Calculated properties

Calculations on AuCuBr6 (#148) with SG4 (remark: without LO-TO splitting) yield a top optical phonon of 201 cm-1.
Calculations on PdSn4 (#68) (cell parameters taken from AuSn4) with MACE-MPA-0 (machine-learned potential) (remark: without LO-TO splitting) yield a top optical phonon of 124 cm-1.